Calculations on the recoil ejection of F from the surface of (2×1)-reconstructed Si0.5Ge0.5(100) surface with one H bonded to each dimer atom and 3.3 HF per nm² added afterward (outermost F atom with 1 F-Si bond to the surface, 8.195 eV recoil along the outward surface normal, 1.22 nm² cell, 0 K, single trajectory) with r2SCAN molecular dynamics yield an atomic-sphere-projected spin magnetic moment of the fluorine at 6.14 fs into the trajectory of 0.00 μ_B, an atomic-sphere-projected spin magnetic moment of the fluorine at 13.36 fs into the trajectory of 0.00 μ_B, an atomic-sphere-projected spin magnetic moment of the fluorine at 22.06 fs into the trajectory of 0.00 μ_B, an atomic-sphere-projected spin magnetic moment of the fluorine at 31.06 fs into the trajectory of 0.38 μ_B, an atomic-sphere-projected spin magnetic moment of the fluorine at 44.56 fs into the trajectory of 0.48 μ_B and an atomic-sphere-projected spin magnetic moment of the fluorine at 59.56 fs into the trajectory of 0.53 μ_B.